Calculated properties

At the vdW-DF-cx level, a (11-20) film of CaLaPd4Ga2 (about 9 Å thick, with Ba for the outermost Ca) shows an average DOS within approximately ±0.2 eV of the Fermi level of 0.581 states/eV per atom.
At the vdW-DF3-opt1 level, a Ta2Nb2Ru(110) slab (I4/mmm) (6.8-Å-thick slab) shows an average DOS within approximately ±0.2 eV of the Fermi level of 0.942 states/eV per atom.
At the DFT-PBEsol level, Fr2NbBr6 (Fm-3m) shows an average DOS within approximately ±0.2 eV of the Fermi level of 1.133 states/eV per atom.
According to DFT-PBEsol, a two-dimensional crystal of AsP (C2/m) (5L) has an average DOS within approximately ±0.2 eV of the Fermi level of 0.121 states/eV per atom.